compound  space group  case  method  remark  result
(La + Mo)-doped rutile TiO2 (8-f.u. cell, Ti sites substituted with 2 La and 1 Mo)  -  energetically preferred among sampled configurations, mechanically free, P1 structure  r²SCAN+rVV10  not checked against measurements; the rutile cell is partly reconstructed  fractional contribution of oxygen to the valence band edge 0.96; proportion of the conduction band edge derived from molybdenum states 0.57; proportion of the conduction band edge derived from oxygen states 0.22; proportion of the conduction band edge derived from titanium states 0.20
Ta (single atom) / free-standing pristine 1L 1H-WS2  -  -  RPBE on r²SCAN+rVV10 geometries  not checked against measurements; assumes that the spin changes freely; a lower state that displaces an atom of the sheet isn't counted  energy barrier for passing through the monolayer from its lowest-energy site 2.93 eV
bismuth-doped Hf0.5Zr0.5O2 in the polar Pca2_1 phase, Bi on 12.5% of cation sites with compensating V_O on 3.12% of O sites  -  no applied stress, one SQS realization with cell contents Hf14Zr14Bi4O62  r²SCAN+rVV10  not checked against measurements  Hill bulk modulus, BH 174 GPa; arithmetic mean of the Voigt and Reuss shear moduli 83 GPa
4H-silicon carbide  -  O_C center, 4H structure, neutral off-center O_C(h) at 1 × 10²⁰ cm⁻³  HSE06 (partly with r²SCAN force constants) + T-matrix and Boltzmann transport  the same calculation in r2SCAN missed its lab check; from a small supercell, whose images affect the defect strongly  mean inverse phonon lifetime at 2 THz from the defect mass difference alone 0.0014 ns⁻¹; mean inverse phonon lifetime at 3 THz from the defect mass difference alone 0.0073 ns⁻¹; mean inverse phonon lifetime at 4 THz from the defect mass difference alone 0.024 ns⁻¹; mean inverse phonon lifetime at 6 THz from the defect mass difference alone 0.13 ns⁻¹; mean inverse phonon lifetime at 8 THz from the defect mass difference alone 0.72 ns⁻¹; mean inverse phonon lifetime at 12 THz from the defect mass difference alone 0.85 ns⁻¹
2H-aluminum nitride  -  Al_N center, in the q = +2 charge state  r2SCAN  such values missed their lab check, which had only other elements  initial-state Al 2p core-level binding-energy shift relative to the perfect crystal (single atom 3.4 Å from the defect center, lower value of the 2 inequivalent sites at that distance) 0.84 eV; Al 2p BE shift vs. defect-free bulk in the initial-state approximation (single atom 3.4 Å from the defect centre, higher-valued of 2 environments at this distance) 1.12 eV; initial-state Al 2p core-level binding-energy shift relative to the perfect crystal (single atom 4.4 Å from the defect center, lower value of the 2 inequivalent sites at that distance) 1.28 eV; Al 2p BE shift vs. defect-free bulk in the initial-state approximation (single atom 4.4 Å from the defect centre, higher-valued of 2 environments at this distance) 1.55 eV
neutral loss of CF3 on electron ionization of gaseous GeH3(CF3) (products: GeH3⁺ + CF3 + 2 e⁻)  -  -  CCSD(T)//ωB97X-D3(BJ)  not checked against measurements  thermodynamic threshold energy at 0 K 11.28 eV
gas-phase silylation WH2Cp2 + SiH4 → WH2(SiH3)Cp + CpH  -  -  transition-state theory with Eckart tunneling on ωB97M-V//ωB97X-D3(BJ)  not checked against measurements; in ωB97M-V at 300 °C it's limited by the products' separation, so only an upper bound; a ground state's spin is unsure; needs a change of spin, so may be far slower; strong spin-orbit coupling is left out  log10 of the per-collision reaction probability for the singlet pathway at 100 °C in the high-pressure limit -37.7; log10 of the per-collision reaction probability for the singlet pathway at 200 °C in the high-pressure limit -28.8; log10 of the per-collision reaction probability for the singlet pathway at 300 °C in the high-pressure limit -23.1; log10 of the per-collision reaction probability for the singlet pathway at 400 °C in the high-pressure limit -19.1
gas-phase reaction MoF4 → MoF3 + F  -  -  a collision-limit estimate on ωB97M-V//PBE0-D3(BJ) with Lindemann falloff  not checked against measurements  log10 of the upper limit to the rate constant in s⁻¹ at 300 °C in 100 Pa of N2 -23.2
amorphous SiO2 surface at a coverage of 4.1 OH per nm²  -  surface O atom (bonded to Si, and to Al of the adsorbate; 0.2 Å below the adsorbate-free surface's top heavy atom) beside reacted AlMe2(OiPr) (split into C4H10AlO (on O) and CH3 (on Si)), surface coverage 0.69 nm⁻²  r²SCAN+rVV10  one small patch, and a learned potential made the glass; the surface is metastable, as it has a lower form; other products may be lower  bond length d(O-Si) 1.58 Å; O(surface)-Al(adsorbate) bond distance 1.70 Å
P21/c monoclinic phase of HfO2 with Ti dopants occupying 18.8% of cation sites  -  no applied stress, one SQS realization with cell contents Hf26Ti6O64  r2SCAN  not checked against measurements  pseudocubic lattice parameter, shortest axis 5.063 Å; intermediate pseudocubic lattice parameter 5.127 Å; largest pseudocubic lattice parameter 5.270 Å
Si4O5N2 in the amorphous state  -  one NH3 molecule  r²SCAN on r²SCAN+rVV10 geometries  not checked against measurements; a learned potential made the glass  E(host + gas) − E(host) − E(free gas) at the most stable site (median of 5 cells) -0.80 eV
MoO2Cl2 + SiH4 → MoO(SiH3)(OH)Cl2 (addition, gas phase)  -  -  ωB97X-D3(BJ)  -  net charge on the Mo atom in reactant 1 by Hirshfeld partitioning 0.89 e; length of the hydrogen–silicon bond that reacts in the second reactant 1.48 Å; Mayer bond index for the H-Si bond that reacts in the second reactant 0.96
the gas-phase ion-pair formation e⁻ + C2F3Cl → C2F3⁺ + Cl⁻ + e⁻  -  parent molecule: chlorotrifluoroethylene  CCSD(T)//ωB97X-D3(BJ)  not checked against measurements; a ground state's spin is unsure  thermodynamic threshold energy at 0 K 10.71 eV
antipolar orthorhombic (Pbca) ZrO2 with Ga on 6.25% of the cation sites and F on 3.12% of the anion sites  -  stress-free, one quasi-random Zr30Ga2O62F2 cell  r²SCAN+rVV10  -  Bader charge of Ga (average) 2.01 e; Bader charge of Zr (average) 2.69 e; Bader charge of O (average) -1.34 e; Bader charge of F (average) -0.80 e
Sc-doped layered hexagonal AlN (27.1% of cation sites, layers held flat)  -  wz (0001) in-plane lattice, ε∥ = +1%, 1 SQS, Al35Sc13N48  r²SCAN+rVV10  -  volume per cation 20.36 Å^3; ratio of lattice constants c/a 1.356; average in-plane normal stress, (σ1 + σ2)/2, tension positive -21.7 GPa
amorphous Si3N4 with 4.3 NH2 and 4.3 NH per nm²  -  reaction [C2H4S2]H* + HfCl4 → [C2H4S2]HfCl3* + HCl at a full inhibitor layer of 1,2-ethanedithiol (bound by ethanedithiol + NH2* → C2H5S2* + NH3; 3.4 per nm²), 1.16 nm² cell  r²SCAN+rVV10  one patch of a glass that a learned potential made; the reference layer relaxed to a lower form; the slab has a lower form  Bader charge of the reacting S atom at the transition state -0.60 e; Bader charge of the reacting H atom at the transition state 0.34 e; Bader charge of the reacting Hf atom at the transition state 2.35 e; Bader charge of the reacting Cl atom at the transition state -0.42 e
LaNb2O7Rb2  #63  r2SCAN-relaxed structure, c < b < a  r²SCAN + spin-orbit coupling + Boltzmann transport with a constant relaxation time  the same calculation in r2SCAN missed its lab check on Hall coefficients for a constant mean free path; the mean Hall coefficient's sign depends on the scattering that is assumed; may not be converged; so anisotropic that a polycrystal's value can lie far from the mean; numerically unsure, as it hardly conducts in one direction  ordinary Hall coefficient for B ∥ a and ωcτ ≪ 1 at 295 K (RH < 0 for electrons) -11.4 ×10⁻¹⁰ m³/C; ordinary RH at 295 K (H ∥ b, low-field limit, negative if electron-like) -8.44 ×10⁻¹⁰ m³/C; ordinary weak-field Hall coefficient at 295 K with the field along the c axis (negative for electron-like carriers) -37.0 ×10⁻¹⁰ m³/C; direction-averaged initial slope dρ_H/dB of the ordinary Hall resistivity at 295 K (negative if electron-like) -18.9 ×10⁻¹⁰ m³/C
a-In–Ga–Zn–O with cation ratio In:Ga:Zn = 5:1:3  -  O atom (of a hydroxyl; neighbours Ga at 1.89 Å (which has 4 O), In at 2.16 Å (6 O); H at 1.010 Å; 1.01 Å from the defect) at interstitial H (charge -1; as a hydroxyl; nearest metals Ga at 2.4 Å, Ga at 2.5 Å, In at 2.6 Å, Zn at 3.0 Å and In at 3.1 Å)  HSE06 on r²SCAN geometries  such values missed their lab check; a learned potential made the glass; it may ionize in a larger cell; metals trap two of the electrons, and in HSE06 such forms are almost never as stable as charge +1; includes a lasting rearrangement of the glass; the sign means little, as η is near 1  ¹⁷O NMR quadrupolar coupling parameter C_Q 5.18 MHz; EFG asymmetry parameter η 0.76
oxygen vacancy in amorphous indium–gallium–zinc oxide (In:Ga:Zn atomic ratio 2:1:1)  -  N = 171 atoms, sample 4, EF − E_CBM = 0, with respect to ½O2  DD-PBE0  a learned potential made the glass; not checked against measurements; the highest saddle's energy is only estimated; corrected for the glass's own relaxation  formation plus migration energy for long-range diffusion, from the lowest-energy site, charge state +2 3.59 eV
a-In–Ga–Zn–O with cation ratio In:Ga:Zn = 4:2:3  -  O atom (neighbours Ga at 2.03 Å (which has 5 O), In at 2.07 Å (5 O), In at 2.16 Å (5 O)), pristine, quenched model 2, 1 eV broadening, energies calibrated against the measured ZnO peak  r²SCAN with half a core hole  such values missed their lab check; a learned potential made the glass  E_onset (O K-edge, σ = 0.25 Mb) 530.95 eV; O K-edge XAS centroid (528–548 eV) 538.52 eV; O K-edge XAS peak position (1st of 4 peaks) 532.8 eV; E_peak (O K-edge XAS, 2nd of 4 peaks) 534.9 eV; O K-edge absorption peak energy (3rd of 4 peaks) 537.0 eV; X-ray absorption peak energy Ep (O K edge, 4th of 4 peaks) 540.0 eV
gaseous Mn(EtCp)2  -  -  PBE0-D3(BJ)  a ground state's spin is unsure  shortest center-to-ligand Mn-C distance 2.065 Å; longest center-to-ligand Mn-C distance 2.164 Å; intrinsic atomic orbital (IAO) charge of the central Mn atom 0.84 e; net atomic charge of the central manganese atom by Bader partitioning 0.93 e
cyclo[CH2CH2CH2CH2CH] on Ru/Si-terminated CsCl-type RuSi(110)  -  -  rev-vdW-DF2  this method missed its lab check  formation energy referenced to gas-phase CH4 and H2 3.72 eV
α-tin monoxide  #129  F_O center, in the q = +1 charge state  r2SCAN  -  average net Bader charge of 4 tin atoms at a distance of 2.4 Å from the defect centre 1.33 e; average net Bader charge of 4 oxygen atoms at a distance of 2.6 Å from the defect centre -1.31 e; average net Bader charge of 2 oxygen atoms at a distance of 3.8 Å from the defect centre -1.31 e; average net Bader charge of 2 oxygen atoms at a distance of 3.9 Å from the defect centre -1.31 e; average net Bader charge of 2 tin atoms at a distance of 4.2 Å from the defect centre 1.32 e; Bader atomic charge at a single Sn site (distance to defect centre: 4.3 Å) 1.32 e
bare W(110)  -  reaction Hf(NMe2)4 → Hf(NMe2)3* + NMe2* (Hf(NMe2)4 = tetrakis(dimethylamido)hafnium) at a full inhibitor layer of p-toluidine (bound by toluidine → C7H8N* + ½ H2; 2.0 per nm²), 1.48 nm² cell, gas at 10 Pa  transition-state theory on optB88-vdW//r²SCAN+rVV10  not checked against measurements; an unconfirmed saddle; the inhibitors move aside, over an unknown barrier; with estimated vibrations  log10 of the first-order rate constant for reaction of the adsorbed species, in s⁻¹, at 250 °C -12.3
gas-phase dissociative attachment (e + ScCl2(NCO) → NCO + ScCl2⁻)  -  -  ωB97M-V//ωB97X-D3(BJ)  not checked against measurements  thermodynamic threshold energy at 0 K 3.56 eV
hexagonal wurtzite GaN having Mg on 12.5% of its cation sites and compensating vacancies on 4.17% of its N sites  -  no applied stress, one SQS realization with cell contents Ga42Mg6N46  r2SCAN  not checked against measurements  k_t² 3.0 %
amorphous InGaZnO4 quenched at 3 K/ps  -  O atom (bonded to 3 Ga; 3.08 Å from the defect) at an O vacancy holding one H (charge +1; as H on metal; the missing O was bonded to 2 In and 1 Zn; nearest metals Zn at 1.8 Å, In at 2.1 Å, In at 2.1 Å, Ga at 3.3 Å and Zn at 3.5 Å)  r2SCAN  such values missed their lab check; a learned potential made the glass  ¹⁷O NMR quadrupolar coupling parameter C_Q 4.87 MHz; EFG asymmetry parameter η 0.35
bare Ir(111)  -  N atom (in NH2; bonded to 2 H, and to 2 Ir of the surface) of the adsorbed product of the step NH3 → NH2* + H* (NH3 dissociates at a bond to H), coverage 0.98 per nm²  RPBE ΔSCF on r²SCAN+rVV10 geometries  the product may have lower forms  N 1s core-electron binding energy (CEBE) from EF on a scale anchored to one measured line 398.47 eV
a 5-atom Mo cluster on Si(111), with one CH3 on each top Si atom  -  lowest form found, unreacted with the surface  PBEsol  the same calculation in r2SCAN+rVV10 missed its lab check; an atom lies within the surface; may include a change of the surface itself; includes the cost of raising sunken adatoms to the surface; rests on an intact structure that is metastable against reacting with the surface  energy required to detach a single atom from the cluster onto the bare surface as an isolated adatom 1.69 eV
Al7InN8  #8  B_Al center, alloy with ordered site occupancy, 4b crystallographic site with 4 adjacent nitrogen atoms, 1.89 Å away on average  HSE06  -  highest stable charge state 1 e; lowest stable charge state q 0.00 e
InZr3  #221  -  r²SCAN + Boltzmann transport with electron-phonon scattering  this method missed its lab check  phonon-limited electrical resistivity at 295 K 33.6 μΩ-cm; electron mean free path at 295 K, ρλ/ρph 4.43 nm
gas-phase ion-pair formation e⁻ + InCl(NMe2) → In(NMe2)⁺ + Cl⁻ + e⁻  -  -  B2GP-PLYP-D3(BJ)//ωB97X-D3(BJ)  not checked against measurements  thermodynamic threshold energy at 0 K 5.72 eV